Calculated properties

At the HSE12 level, a (100)-oriented slab of BaPtAuBi2 (~10 Å thick, indexed on the ordered crystal's axes) shows a work function of 3.74 eV.

According to PBEsol, a neutral B vacancy (site 3 of 5) in AlB5P4As2 (P3m1) (36-site supercell) has a calculated widest gap in the density of states around EF of 0.291 eV and a calculated HOMO-LUMO gap of 0.000 eV.

According to PBEsol, Cd2HgSSe2 (100) (I-4m2) (d_slab = 6.4 Å) has a γ_surf of 0.34 J/m2.

At the r2SCAN level, ordered TaNiGe0.5Si0.5 (Pmc21) shows an a-axis length of 3.704 Å, a unit-cell edge length b of 7.085 Å, a length of lattice vector c of 6.224 Å, a ρ_calc of 11.79 g cm⁻³, a mean nearest-neighbour distance of 2.413 Å and a shortest nearest-neighbor distance of 2.268 Å.

According to LDA, Cs3GaF6 (11-20) (R-3) (d_slab = 13.4 Å) has a calculated bandgap energy of 5.03 eV.

At the r2SCAN level, ZnSn2Bi (11-20) (R3m) (d_slab = 4.4 Å) (remark: doubtful) shows a work function of 4.27 eV.

At the PBEsol level, URh2Ge2 (Cmme) (remark: not the ground state) shows a D(E) averaged from about 0.4 eV below to about 0.4 eV above EF of 1.671 states/eV per atom, a near-EF spin polarization of 61.44 % and a largest atomic spin magnetic moment of 1.844 Bohr magnetons.

According to r2SCAN, a neutral In-on-Ag antisite (site 2 of 3) in AuAg5In2 (Pbam) (32-atom cell) has an avg. 1NN radial relaxation around the defect (+ outward, − inward) of 0.041 Å and a maximum displacement of a host atom from its unrelaxed position of 0.123 Å.